DFT results

compound, symmetry, case, functional, result
KTi5Te10, P-1, -, r²SCAN+rVV10, volume 33.7 Å³ per atom
Ga2SnO4, Ama2, interstitial As, "the study of a defect (r²SCAN, against HSE06's band edges)", "defect's formation energy in mid-gap, under the growth that favours it 2.60 eV; interstitial's formation energy in mid-gap, from its element 2.45 eV"
LiRhGe4, I4/mcm, -, r²SCAN+rVV10, magnetic moment 0.00 μB per atom
Ni3In2S2 shandite(0001), -, no spin, DFT-r2SCAN, work function 4.75 eV